With DFT-r2SCAN, we obtain for fluorite CoSi2 Σ11 (113)[1-10] STGB containing Sn substituted for Co (1.07 at/nm² of solute) (remark: not checked against measurements) a most-stable-site segregation energy, bulk CoSi2 same-site reference, negative when bound of -0.78 eV.